{"compound": "ordered Rb₀.₈K₀.₂H", "space_group": "R3̄m", "system": "-3% biaxial strain in the (0001) plane, other dimensions held", "method": "hybrid DFT (HSE06)", "calculated energy gap [eV]": 3.90}
{"compound": "HfSiO₄", "space_group": "I4₁/amd", "system": "+1% biaxial strain in the (100) plane", "experiment": "unstrained HfSiO4 (amorphous): band gap 6.0 eV", "method": "DFT-LDA", "calculated energy gap [eV]": 5.30}
{"compound": "BaPtTe", "space_group": "P63/mmc", "method": "hybrid DFT (HSE06)", "calculated energy gap [eV]": 0.00}
{"compound": "RaMg₂TeS₂", "space_group": "Immm", "method": "DFT (PBEsol)", "calculated energy gap [eV]": 1.27}
{"compound": "ordered Sn₀.₂Ge₀.₁Si₀.₇", "space_group": "R3m", "method": "hybrid DFT (HSE06)", "calculated energy gap [eV]": 0.59}
{"compound": "LiScAuGa", "space_group": "F4̄3m", "system": "on the lattice of LiScAuAl", "method": "SCAN0", "calculated energy gap [eV]": 1.40}
{"compound": "MgZrN₂", "space_group": "R3̄m", "system": "+2% biaxial strain in the (0001) plane", "method": "QSGW", "remark": "doubtful: the step to a band edge, which was taken from another method's bands, may not hold here", "calculated energy gap [eV]": 2.40}
{"compound": "RbSnBr3", "space_group": "R-3c", "method": "WC", "calculated energy gap [eV]": 0.95}